Computed values

ωB97M-V//ωB97X-D3(BJ) run on gaseous TeCl(OtBu), name: (tert-butoxo)chlorotellurium finished: Te 5p weight in the hole orbital created by vertical ionization = 80 %, Cl 3p weight in the hole orbital created by vertical ionization = 10 %, O 2p weight in the hole orbital created by vertical ionization = 5 %, √⟨r²⟩ of the orbital emptied upon vertical ionization = 1.8 angstrom